Calculated properties

Q: What does r2SCAN+SOC give for a Br-for-Se substitution (BrSe) in Sc$_{2}$CuSe$_{4}$ (I4$_{1}$/amd) (site fraction 1/16)?
A: The DOS within ~0.4 eV of E$_{F}$ is 0.462 states/eV per atom.

Task: estimate the HSE12s result for WPd$_{3}$Cu$_{2}$ (P4/mmm).
Answer: DOS within ~0.4 eV of E$_{F}$ 0.410 states/eV per atom

Q: What does SevenNet-l3i5 (machine-learned potential) give for a neutral missing O atom (VO) in Zr$_{6}$AlO (R$\bar{3}$) (32-atom supercell, referenced to the pure elements)?
A: The energy of formation is 6.02 eV.

Q: What does PET-OMat-S (machine-learned potential) give for a neutral In-on-Au antisite (InAu) in Pd$_{2}$Au$_{3}$AgIn$_{3}$ (P$\bar{6}$2m) (27-atom supercell, referenced to the pure elements)?
A: The energy of formation is 0.01 eV.

Q: What does HISS give for a MgZn$_{2}$S$_{3}$(100) slab (Cmc2$_{1}$) (film 11.6 angstroms in thickness)?
A: The E$_{vac}$ − E$_{VBM}$ is 7.59 eV.

Q: What does r2SCAN+SOC give for an InGaAsSb(110) slab (P4mm) (film 8.1 angstroms in thickness)?
A: The work function is 4.18 eV.

Q: What does r2SCAN+D3(BJ) give for a 2D sheet of NbV$_{3}$Te$_{8}$ (R$\bar{3}$m) (2L)?
A: The DOS within ~0.2 eV of E$_{F}$ is 0.402 states/eV per atom, the spin polarisation of the electronic states near the Fermi level is 35.84 % and the maximum local spin moment is 1.770 Bohr magnetons.

Task: estimate the hybrid DFT (HSE06) result for a neutral missing Ag atom (VAg) in Rb$_{2}$AgBr$_{3}$Cl (Amm2) (28-atom simulation cell).
Answer: DOS within ~0.4 eV of E$_{F}$ 0.329 states/eV per atom

Q: What does DFT (r2SCAN) give for CaWF$_{6}$ (Fm$\bar{3}$m)?
A: The ΔE$_{f}$ is -3.05 eV per atom.

Task: estimate the DFT (r2SCAN) result for a Sr$_{2}$CuGe$_{2}$(010) slab (C2/m) (film 8.7 angstroms in thickness).
Answer: specific surface energy 0.88 J/m2

Q: What does DFT (PBEsol) give for TaW$_{5}$Pt$_{2}$ (P$\bar{4}$m2)?
A: The ΔE$_{f}$ is -0.07 eV per atom.

Q: What does MS-PBEl give for a LaYP$_{2}$(11$\bar{2}$0) slab (R$\bar{3}$m) (film 10.2 angstroms in thickness)?
A: The work function is 3.34 eV.

Q: What does DFT (r2SCAN) give for the (100) surface of Pt2AuAg8 (C2/m) (21.0 Å film)?
A: The specific surface energy is 1.57 J/m2.

Task: estimate the DFT (r2SCAN) result for NaFeP (P4/nmm).
Answer: DOS within ~0.2 eV of E$_{F}$ 0.360 states/eV per atom

Q: What does hybrid DFT (HSE06) give for Ta$_{3}$Ru (Fm$\bar{3}$m)?
A: The DOS within ~0.2 eV of E$_{F}$ is 0.548 states/eV per atom and the average electron speed at the Fermi level is 5.482 10⁵ m/s.

Task: estimate the DFT (r2SCAN) result for an α-ThCl$_{4}$(100) slab (film 9.7 angstroms in thickness).
Answer: E$_{vac}$ − E$_{CBM}$ 4.29 eV

Task: estimate the DFT (PBEsol) result for an InGaSSe(100) slab (P2/m) (film 18.9 angstroms in thickness).
Answer: work function 4.63 eV

Task: estimate the HISS result for the (100) surface of β-ZrSi (Cmcm) (11.2 Å film).
Answer: calculated energy band gap 0.00 eV
As measured, bulk ZrSi (B27, Pnma) has a band gap of 0 eV (metallic, no gap).

Q: What does hybrid DFT (HSE06) give for an Ag-for-Ca substitution (AgCa) in CaAl$_{2}$O$_{4}$ (P2$_{1}$/m) (site fraction 1/4)?
A: The calculated maximum bandgap in the neighbourhood of the Fermi energy is 3.609 eV, the calculated E$_{gap}$ (HOMO-LUMO) is 2.106 eV, the total spin magnetic moment of the cell is 1 Bohr magnetons and the maximum local spin moment is 0.491 Bohr magnetons.

Task: estimate the DFT (r2SCAN) result for the (100) surface of YAu3Ga2 (C2/m) (7.6 Å film).
Answer: calculated energy band gap 0.00 eV

Task: estimate the DFT (LDA) result for an YAgAl$_{4}$Ge$_{2}$(10$\bar{1}$0) slab (R$\bar{3}$m) (film 6.1 angstroms in thickness).
Answer: DOS within ~0.2 eV of E$_{F}$ 0.447 states/eV per atom

Q: What does hybrid DFT (HSE06) give for BaSrSn$_{2}$O$_{4}$ (Pmm2)?
A: The average distance from Ba to its 6 nearest neighbors is 2.660 angstrom.

Task: estimate the DFT (r2SCAN) result for a S-for-Br substitution (SBr) in Ba$_{2}$CN$_{2}$Br$_{2}$ (C2/m) (site fraction 1/8).
Answer: total spin magnetic moment of the cell 1 Bohr magnetons and maximum local spin moment 0.781 Bohr magnetons

Task: estimate the DFT (r2SCAN) result for a Ti-for-Sc substitution (TiSc) in ScZr$_{2}$In$_{3}$ (Cmmm) (site fraction 1/6).
Answer: DOS within ~0.4 eV of E$_{F}$ 0.648 states/eV per atom, spin polarisation of the electronic states near the Fermi level -7.74 % and maximum local spin moment 1.236 Bohr magnetons

Task: estimate the DFT (PBEsol) result for a neutral missing S atom (VS) (site 3 of 3) in WMoS$_{3}$Se (Imm2) (24-atom supercell, referenced to the pure elements) (remark: doubtful: it includes the strain energy of another functional's geometry).
Answer: energy of formation 3.46 eV

Q: What does hybrid DFT (HSE06) give for Ni$_{4}$PdAlGa$_{2}$ (P4/mmm)?
A: The calculated energy band gap is 0.00 eV.

Task: estimate the SOGGA result for AuAg (P$\bar{3}$m1) (remark: doubtful).
Answer: DOS within ~0.4 eV of E$_{F}$ 0.347 states/eV per atom

Task: estimate the DFT (r2SCAN) result for a neutral Ga vacancy (site 1 of 2) in InCu3Ga4O8 (Pmm2) (32-atom cell) (remark: doubtful: the moment doesn't fit the electron count, so bands are partly filled on this k-mesh).
Answer: total spin magnetic moment of the cell 0.812 Bohr magnetons and maximum local spin moment 0.144 Bohr magnetons

Task: estimate the DFT (PBEsol) result for a neutral missing Ca atom (VCa) (14-fold site) in Ca$_{3}$Au$_{4}$Sn (R$\bar{3}$m) (32-atom simulation cell).
Answer: DOS within ~0.4 eV of E$_{F}$ 0.366 states/eV per atom

Task: estimate the DFT (PBEsol) result for a neutral missing F atom (VF) in a sheet of ZrP$_{2}$O$_{6}$F$_{2}$ (33-atom supercell, referenced to the pure elements).
Answer: energy of formation 5.28 eV

Task: estimate the WC result for YBi$_{2}$ScO$_{6}$ (P1) (remark: doubtful: it includes the strain energy of another functional's geometry).
Answer: ΔE$_{f}$ -2.46 eV per atom

Q: What does DFT (PBEsol) give for a Ti-for-As substitution (Ti$_{\mathrm{As}}$) in Ag$_{2}$VAsO$_{6}$ (P$\bar{1}$) (site fraction 1/4)?
A: The substitution energy is -4.14 eV.